First-principles data

| compound | space group | method | result |
|---|---|---|---|
| Cs3Er2YS6 | C2/m | r2SCAN+rVV10 | electron mass parallel to the a-axis 0.44 m_0; electron mass parallel to the b-axis 0.44 m_0; conduction-band effective mass normal to the (001) plane 0.56 m_0 |
| Tl2BaI4 | Cmmm | r2SCAN+rVV10 | electron m* (∥ c) 0.21 m_0; electron mass parallel to the a-axis 0.28 m_0; electron mass parallel to the b-axis 1.0 m_0 |
| FrBiMnCl6 | P312 | r2SCAN+U+rVV10 | effective mass of electrons in the (001) plane 1.2 m_0; electron m* (∥ c) 3.3 m_0 |
| Ba5Mo2N7 | P-1 | DFT-r2SCAN | m_e* at 17° from [11−1] 1.0 m_0; m_e* at 18° from a 1.2 m_0; effective electron mass at 18° to the c direction 4.5 m_0 |
| Sr3AgSbO6 | R-3c | DFT-r2SCAN | effective mass of electrons in the (001) plane 0.42 m_0; electron m* (∥ c) 0.35 m_0 |
| RbTlGeS3 | C2/m | r2SCAN+rVV10 | electron mass parallel to the b-axis 0.79 m_0; m_e* at 16° from a 0.93 m_0; m_e* at 16° from the ab-plane normal 2.4 m_0 |
| DyPS4 | I4_1/acd | DFT-r2SCAN | effective mass of electrons in the (001) plane 1.9 m_0; electron m* (∥ c) 1.5 m_0 |
| YSbF8 | P21/m | DFT-r2SCAN | electron mass parallel to the b-axis 0.79 m_0; effective electron mass at 19° to the c direction 0.93 m_0; electron mass in a direction 19° away from the perpendicular to the b–c plane 1.2 m_0 |
| Y4NiCr3O12 | P-1 | r2SCAN+U | effective electron mass along a direction 11° from [010] 1.3 m_0; electron mass in a direction 11° away from the perpendicular to the b–c plane 9.7 m_0 |
| HgC4N2H4Br2 | C2/m | r2SCAN+rVV10 | electron mass in a direction 7° away from the perpendicular to the b–c plane 1.1 m_0; electron mass parallel to the b-axis 2.2 m_0; effective electron mass at 7° to the c direction 3.2 m_0 |
| orthorhombic NbO(PO4) | Pnma | DFT-r2SCAN | electron mass parallel to the b-axis 0.35 m_0; electron m* (∥ c) 24 m_0; electron mass parallel to the a-axis 38 m_0 |
| Ni4Ta2O9 | P-3c1 | r2SCAN+U | effective mass of electrons in the (001) plane 11 m_0; electron m* (∥ c) 15 m_0 |
| Li5Fe3Sn2O10 | P-1 | r2SCAN+U | electron mass parallel to the a-axis 20 m_0 |
| PbZrO3 | P4mm | DFT-r2SCAN | effective mass of electrons in the (001) plane 0.41 m_0; electron m* (∥ c) 0.27 m_0 |
| NaPb2CrCl8 | P2/m | r2SCAN+U+rVV10 | electron m* (∥ c) 2.5 m_0; electron mass parallel to the b-axis 9.5 m_0; electron effective mass m* parallel to the reciprocal axis a* 46 m_0 |
| Tl3PrTm2Se6 | C2/m | r2SCAN+rVV10 | m_e* at 2° from a 0.50 m_0; electron mass parallel to the b-axis 0.72 m_0; m_e* at 2° from the ab-plane normal 2.5 m_0 |